formula & space group & case & theory & remark & total magnetic moment per atom [Bohr magnetons per atom] \\
\hline
Mn3Rh & Pm-3m & +2.25% biaxial strain in the (001) plane & LDA (VWN) & - & 0.0 \\
Mo2VS3Se3 & P3m1 & - & rVV10 & doubtful & 0.1 \\
CrMgCl6 & R-3 & - & r²SCAN+SOC & - & 0.3 \\
InRh2Fe & P4/mmm & pressure: 3 GPa & SCAN & - & 1.2 \\